Computed values

When Cr2Mn2Fe2Si5 in Ibam, no. 72 is calculated with DFT (PBEsol), the crystallographic density D_x is 6.30 g/cm^3 and the DOS at the Fermi level is 0.80 per eV per atom.

When CoZn in R-3m, no. 166 is calculated with r2SCAN meta-GGA, the crystallographic density D_x is 8.54 g/cm^3, the decomposition energy (negative if stable) is 105 meV/atom, the crystal binding energy relative to isolated atoms is 3.05 eV/atom and the DOS at the Fermi level is 0.71 per eV per atom.

We ran r²SCAN+rVV10 on ZnAlPO in P4/nmm, no. 129 and found that its ΔE_f is -1.4 eV/atom.

When BiGaO2(CO3) in Pnma, no. 62 is calculated with r²SCAN+rVV10, the decomposition energy (negative if stable) is -4 meV/atom.